DFT results

Formula, Case, Method, Remark, Result
gaseous Mo(Me-amd), "name: (N,N'-dimethylacetamidinato)molybdenum", ωB97M-V//ωB97X-D3(BJ), a ground state's spin is unsure, contribution of molybdenum 5s atomic orbitals to the molecular orbital holding the excess electron in the relaxed anion 55 %; contribution of molybdenum 4d atomic orbitals to the molecular orbital holding the excess electron in the relaxed anion 15 %; contribution of nitrogen 2p atomic orbitals to the molecular orbital holding the excess electron in the relaxed anion 6 %; added-electron orbital character not attributable to occupied free-atom shells (geometry-optimized anion) 20 %; RMS radius of the excess-electron orbital in the relaxed anion 2.6 angstrom
gaseous Mo(NH2), name: amidomolybdenum, ωB97M-V//ωB97X-D3(BJ), -, contribution of molybdenum 5s atomic orbitals to the molecular orbital holding the excess electron in the relaxed anion 85 %; contribution of molybdenum 4d atomic orbitals to the molecular orbital holding the excess electron in the relaxed anion 4 %; added-electron orbital character not attributable to occupied free-atom shells (geometry-optimized anion) 9 %; RMS radius of the excess-electron orbital in the relaxed anion 2.9 angstrom
gaseous Mo(PF3)2, name: bis(trifluorophosphine)molybdenum, ωB97M-V//ωB97X-D3(BJ), -, contribution of molybdenum 5s atomic orbitals to the molecular orbital holding the excess electron in the relaxed anion 48 %; contribution of molybdenum 4d atomic orbitals to the molecular orbital holding the excess electron in the relaxed anion 46 %; added-electron orbital character not attributable to occupied free-atom shells (geometry-optimized anion) 5 %; RMS radius of the excess-electron orbital in the relaxed anion 1.9 angstrom
gaseous Mo(acac), name: (acetylacetonato)molybdenum, ωB97M-V//ωB97X-D3(BJ), a ground state's spin is unsure; spin-contaminated, contribution of molybdenum 5s atomic orbitals to the molecular orbital holding the excess electron in the relaxed anion 53 %; contribution of molybdenum 4d atomic orbitals to the molecular orbital holding the excess electron in the relaxed anion 16 %; contribution of oxygen 2s atomic orbitals to the molecular orbital holding the excess electron in the relaxed anion 4 %; added-electron orbital character not attributable to occupied free-atom shells (geometry-optimized anion) 23 %; RMS radius of the excess-electron orbital in the relaxed anion 2.3 angstrom
gaseous Mo(NtBu)Br, name: bromo(tert-butylimido)molybdenum, ωB97M-V//ωB97X-D3(BJ), -, contribution of molybdenum 5s atomic orbitals to the molecular orbital holding the excess electron in the relaxed anion 58 %; contribution of molybdenum 4d atomic orbitals to the molecular orbital holding the excess electron in the relaxed anion 37 %; RMS radius of the excess-electron orbital in the relaxed anion 2.1 angstrom
gaseous MoCp, name: (cyclopentadienyl)molybdenum, ωB97M-V//ωB97X-D3(BJ), -, contribution of molybdenum 5s atomic orbitals to the molecular orbital holding the excess electron in the relaxed anion 74 %; contribution of molybdenum 4d atomic orbitals to the molecular orbital holding the excess electron in the relaxed anion 13 %; added-electron orbital character not attributable to occupied free-atom shells (geometry-optimized anion) 9 %; RMS radius of the excess-electron orbital in the relaxed anion 2.4 angstrom
gaseous Mo(PMe3)2, name: bis(trimethylphosphine)molybdenum, ωB97M-V//ωB97X-D3(BJ), a ground state's spin is unsure; more diffuse functions might bind the anion more; the ion is at best metastable, contribution of molybdenum 5s atomic orbitals to the molecular orbital holding the excess electron in the relaxed anion 47 %; contribution of molybdenum 4d atomic orbitals to the molecular orbital holding the excess electron in the relaxed anion 12 %; contribution of phosphorus 3p atomic orbitals to the molecular orbital holding the excess electron in the relaxed anion 8 %; contribution of phosphorus 3s atomic orbitals to the molecular orbital holding the excess electron in the relaxed anion 6 %; added-electron orbital character not attributable to occupied free-atom shells (geometry-optimized anion) 25 %; RMS radius of the excess-electron orbital in the relaxed anion 3.0 angstrom
gaseous Mo(CO)3, name: tricarbonylmolybdenum, ωB97M-V//ωB97X-D3(BJ), -, contribution of molybdenum 5s atomic orbitals to the molecular orbital holding the excess electron in the relaxed anion 49 %; contribution of carbon 2p atomic orbitals to the molecular orbital holding the excess electron in the relaxed anion 9 %; contribution of molybdenum 4d atomic orbitals to the molecular orbital holding the excess electron in the relaxed anion 9 %; contribution of carbon 2s atomic orbitals to the molecular orbital holding the excess electron in the relaxed anion 8 %; added-electron orbital character not attributable to occupied free-atom shells (geometry-optimized anion) 23 %; RMS radius of the excess-electron orbital in the relaxed anion 2.4 angstrom
gaseous Mo(OH)2, name: dihydroxomolybdenum, ωB97M-V//ωB97X-D3(BJ), -, contribution of molybdenum 5s atomic orbitals to the molecular orbital holding the excess electron in the relaxed anion 71 %; contribution of molybdenum 4d atomic orbitals to the molecular orbital holding the excess electron in the relaxed anion 22 %; added-electron orbital character not attributable to occupied free-atom shells (geometry-optimized anion) 4 %; RMS radius of the excess-electron orbital in the relaxed anion 2.4 angstrom
gaseous Mo(CO)2(N2), name: dicarbonyl(dinitrogen)molybdenum, ωB97M-V//ωB97X-D3(BJ), -, contribution of molybdenum 5s atomic orbitals to the molecular orbital holding the excess electron in the relaxed anion 51 %; contribution of carbon 2p atomic orbitals to the molecular orbital holding the excess electron in the relaxed anion 7 %; contribution of molybdenum 4d atomic orbitals to the molecular orbital holding the excess electron in the relaxed anion 6 %; contribution of carbon 2s atomic orbitals to the molecular orbital holding the excess electron in the relaxed anion 5 %; added-electron orbital character not attributable to occupied free-atom shells (geometry-optimized anion) 25 %; RMS radius of the excess-electron orbital in the relaxed anion 2.4 angstrom
gaseous Mo(NtBu)Cl, name: (tert-butylimido)chloromolybdenum, ωB97M-V//ωB97X-D3(BJ), -, contribution of molybdenum 5s atomic orbitals to the molecular orbital holding the excess electron in the relaxed anion 60 %; contribution of molybdenum 4d atomic orbitals to the molecular orbital holding the excess electron in the relaxed anion 36 %; RMS radius of the excess-electron orbital in the relaxed anion 2.1 angstrom
gaseous MoCp(NO), name: (cyclopentadienyl)(nitrosyl)molybdenum, ωB97M-V//ωB97X-D3(BJ), -, contribution of molybdenum 5s atomic orbitals to the molecular orbital holding the excess electron in the relaxed anion 32 %; contribution of molybdenum 4d atomic orbitals to the molecular orbital holding the excess electron in the relaxed anion 31 %; contribution of oxygen 2p atomic orbitals to the molecular orbital holding the excess electron in the relaxed anion 12 %; contribution of carbon 2p atomic orbitals to the molecular orbital holding the excess electron in the relaxed anion 10 %; contribution of nitrogen 2p atomic orbitals to the molecular orbital holding the excess electron in the relaxed anion 8 %; added-electron orbital character not attributable to occupied free-atom shells (geometry-optimized anion) 5 %